Calculated properties

GGA-PBEsol predicts that Li2MgPb [P63/mmc, no. 194] has a density of 4.603 g/cm³, a mean distance to the nearest neighbour of 2.836 Å, a lattice constant a of 4.862 Å, a lattice constant c of 8.648 Å and a mean distance from the Li site to its 11 nearest neighbours of 3.108 Å.
vdW-DF-cx predicts that ordered Sn0.5Ge0.5O [P4/nmm, no. 129] ((001)-plane biaxial strain: +1.5%) has a volume of 16.3 Å³ per atom.
PW91 predicts that a sheet of CrNbSe4 (+1.2% biaxial strain in its plane) (remark: doubtful) has a work function of 5.43 eV.
PET-OMAD-S (machine-learned potential) gives hexagonal La2O3 [P-3m1] (+1.6% biaxial strain in the (0001) plane, other dimensions held) (remark: doubtful: it relaxed to a cell whose proportions differ from the given one's by over 8%) an energy relative to the unstrained cell of 9.749 meV/atom and a mean in-plane stress, positive in tension of 5.472 GPa.
GGA-PBE predicts that WMoGeSi3 [Amm2] (-2.25% uniaxial strain along [010]) has a volume of 13.8 Å³ per atom.
GGA-PBEsol predicts that ordered Sn0.2Si0.8C [P3m1, no. 156] ((0001)-plane biaxial strain: +1.6%) has a volume of 11.7 Å³ per atom.
GGA-PBE gives Zn2PbGeO6 [R3, no. 146] a volume of 11.4 Å³ per atom.
GGA-PBEsol gives Cs2AgYCl6 [Fm-3m] (+2% biaxial strain in the (001) plane, other dimensions held) (remark: without LO-TO splitting) a highest zone-center phonon frequency of 280 cm⁻¹.